{"formula": "PuOCl", "sg": "#129", "case": "(100) surface plane, 7.9 Å thick film", "xc": "r2SCAN", "largest spin moment on one atom [μB]": 5.009}
{"formula": "Fe2Mo", "sg": "#194", "case": "(10-10) surface plane, 12.0 Å thick film", "xc": "r2SCAN", "remark": "doubtful", "surface energy [J/m2]": 2.67}
{"formula": "MgSnN2", "sg": "#122", "case": "(110) surface plane, 8.5 Å thick film", "xc": "PBEsol", "electron affinity [eV]": 4.47}
{"formula": "Mn6IrCo", "sg": "#187", "case": "neutral cobalt on the manganese site (Co_Mn) (site 2 of 2), 24-atom host supercell", "xc": "r2SCAN", "density of states within about 0.4 eV of the Fermi level [states/eV per atom]": 1.021}
{"formula": "ordered In0.5Ga0.5As", "sg": "#115", "case": "(100) surface plane, 6.2 Å thick film", "xc": "HISS", "theoretical band gap [eV]": 0.97, "expt.": "In0.5Ga0.5As (alloy): band gap = 0.8 eV (polycrystal, 100 K, direct, n = 5e16 to 2.5e18 cm-3, photoconductivity)"}
{"formula": "Cs2MoOBr5", "sg": "I4mm", "case": "N substituting for O, 1 in 4", "xc": "LDA", "remark": "doubtful: it includes the strain energy of another functional's geometry", "substitution energy [eV]": 2.88}
{"formula": "HfZr2N", "sg": "Immm", "xc": "TM", "remark": "doubtful: it includes the strain energy of another functional's geometry", "formation energy [eV/atom]": -1.00}
{"formula": "TiRhCu", "sg": "#107", "case": "neutral vacant titanium site (Va_Ti), 27-atom supercell, elemental reference states", "xc": "r2SCAN", "formation energy [eV]": 3.64}
{"formula": "Ni2B", "sg": "#140", "xc": "r2SCAN", "density of states within about 0.4 eV of the Fermi level [states/eV per atom]": 0.617}
{"formula": "Sc3Pt2Ag3", "sg": "#189", "case": "(10-10) surface plane, 18.8 Å thick film", "xc": "SG4", "density of states within about 0.2 eV of the Fermi level [states/eV per atom]": 0.687}
{"formula": "SrCa2Nb3O9", "sg": "#164", "xc": "optPBE-vdW", "formation energy [eV/atom]": -3.04}
{"formula": "alpha-Mg2C3", "case": "(001) surface plane, 5.6 Å thick film", "xc": "AM05", "theoretical band gap [eV]": 0.96}
{"formula": "Hf2ZrCu5", "sg": "#139", "xc": "MACE-MPA-0 (machine-learned potential)", "volume [Å³/atom]": 15.8}
{"formula": "Fe3PtNi2", "sg": "#65", "case": "(100) surface plane, 3.6 Å thick film", "xc": "LDA", "magnetic moment [μB/atom]": 1.78}
{"formula": "YCuIn5", "sg": "P4/mmm", "case": "neutral Cu-on-In antisite (12-fold site), 28-atom cell", "xc": "LDA", "density of states within about 0.4 eV of the Fermi level [states/eV per atom]": 0.425}
{"formula": "Hf2Zn3In", "sg": "#69", "case": "neutral vacant hafnium site (Va_Hf) (next to 2 Hf, 4 In and 8 Zn), 36-atom host supercell", "xc": "r2SCAN", "density of states within about 0.4 eV of the Fermi level [states/eV per atom]": 0.473}
{"formula": "MnAuZn2", "sg": "#119", "case": "(100) surface plane, 8.0 Å thick film", "xc": "r2SCAN", "magnetic moment [μB/atom]": 1.07}
{"formula": "NpSbTe", "sg": "#129", "case": "neutral tellurium on the antimony site (Te_Sb), 24-atom host supercell", "xc": "HISS", "net spin moment of the cell [μB]": 31.73, "largest spin moment on one atom [μB]": 3.824}
{"formula": "Pt6SiGe", "sg": "I-42m", "xc": "r2SCAN", "volume [Å³/atom]": 15.0}
{"formula": "CoVS3", "sg": "#11", "case": "(100) surface plane, 17.5 Å thick film", "xc": "PBEsol", "surface energy [J/m2]": 0.93}
{"formula": "ordered InP0.6Sb0.4", "sg": "#5", "xc": "HSE06", "theoretical band gap [eV]": 0.77}
{"formula": "GeO", "case": "Al substituting for Ge in a sheet, 25% Al", "xc": "HISS", "remark": "doubtful", "electron affinity [eV]": 2.77}
{"formula": "cubic BAs", "case": "gallium atom occupying a boron lattice site (Ga_B), 1-in-16 replacement", "xc": "HSE06", "theoretical widest gap near the Fermi level [eV]": 1.781, "theoretical gap between filled and empty levels [eV]": 1.781, "expt.": "undoped BAs (zincblende, F-43m): band gap = 1.82 eV"}
{"formula": "BaPt3", "sg": "C2/m", "case": "neutral Pt vacancy (site 3 of 3), 36-atom cell", "xc": "r2SCAN", "mean outward shift of the defect site's first shell of neighbours [Å]": 0.052, "largest shift of a host atom [Å]": 0.189}
{"formula": "Ti3MoSi4", "sg": "#6", "xc": "OFR2", "density of states within about 0.4 eV of the Fermi level [states/eV per atom]": 0.589}
{"formula": "BaNiO2", "case": "(100)-cut slab, thickness ~14 Å, Se replacing the outermost O atoms", "xc": "HSE06", "remark": "doubtful", "ionization potential [eV]": 4.58}
{"formula": "ordered W0.5Mo0.5O3", "sg": "#6", "case": "nanosheet, 1-layer", "xc": "HSE06@PBE", "remark": "doubtful", "ionization potential [eV]": 9.91}
{"formula": "ScHfTaO6", "sg": "#102", "case": "(100) surface plane, 9.6 Å thick film", "xc": "LDA", "electron affinity [eV]": 4.39}
{"formula": "RbLuO2", "sg": "#194", "case": "(11-20) surface plane, 8.5 Å thick film", "xc": "BEEF-vdW", "remark": "doubtful: it includes the strain energy of another functional's geometry", "surface energy [J/m2]": 0.89}
{"formula": "YSeF", "sg": "#194", "case": "(11-20) surface plane, 5.9 Å thick film", "xc": "r2SCAN", "surface energy [J/m2]": 0.89}
{"formula": "A15 Ta3Au", "xc": "optB88-vdW", "density of states within about 0.4 eV of the Fermi level [states/eV per atom]": 1.123}
{"formula": "Y4Al2O", "sg": "#139", "case": "(100) surface plane, 6.8 Å thick film", "xc": "HSE06", "work function [eV]": 2.85}